{"formula": "MgF2(110) slab", "case": "top Mg atom (originally bonded to 5 F) carrying 2 hfac (the surface has 2 F fewer), 1.58 nm² cell", "xc": "r²SCAN+rVV10", "remark": "a state may be metastable", "Bader charge of the Mg atom [e]": 1.80, "total Bader charge of the ligands [e]": -1.81, "outward displacement of the Mg atom [Å]": 0.27, "length of the Mg atom's shortest bond to the surface [Å]": 1.92, "number of the Mg atom's remaining bonds to the surface": 4}